First-principles data

compound & space group & theory & result \\
\hline
Cr$_{2}$Sc$_{2}$Ba$_{3}$As$_{2}$O$_{5}$ & I4/mmm & DFT (r2SCAN) & total magnetic moment per atom 0.0 Bohr magnetons per atom \\
wolframite-type ScNbO4 & P2/c & G0W0@r2SCAN, before the exciton & calculated G0W0 band gap without excitonic effects 5.48 eV \\
Be$_{2}$Re & P6$_{3}$/mmc & Meep, on r2SCAN & dense-line contrast of the mask 94.3 %; mask's best-focus shift between two pitches 7.7 nm \\
Al$_{2}$Ti$_{5}$C$_{3}$ & R$\bar{3}$m & phonons alone in r2SCAN, at 300 K & electronic mean free path ℓ at T = 300 K calculated with r²SCAN 12.2 nm \\